* BaTl8 (space group No. 139): r²SCAN+rVV10 formation energy per atom -0.2 eV per atom
* Ba3V2O8 (space group R-3m): r2SCAN self-trapped hole (STH) level above E_v 1.49 eV, energy gain upon hole self-trapping 0.576 eV
* Hg7In32TcSe24 (space group No. 1): r²SCAN+rVV10 total magnetic moment per atom 0.0 μ_B/atom
* Cd3TeSe2 (space group No. 44): r2SCAN total magnetic moment per atom 0.0 μ_B/atom
* CrB-type SrSi (space group Cmcm): r2SCAN total magnetic moment per atom 0.0 μ_B/atom
* NbSe5 (041) (space group No. 63): r²SCAN+rVV10 surface energy γ 0.3 J/m^2
* Pt3Bi4Te2 (space group No. 4): PBEsol theoretical band gap 0.0 eV
* Ti2Ta4Nb5 (01-2) (space group No. 2): r2SCAN surface energy γ 2.5 J/m^2
* La2PSe (space group No. 166): r²SCAN+rVV10 volume 28 Å^3/atom
* Mg8In7WF40 (space group No. 5): r2SCAN bulk modulus 93 GPa
* Rb2Nb3F9 (space group No. 12): r2SCAN shear modulus 5 GPa, Young's modulus 13 GPa
* Cd3V2O8 (space group No. 26), neutral v_O defect, O-rich: r2SCAN formation energy E_f 4.1 eV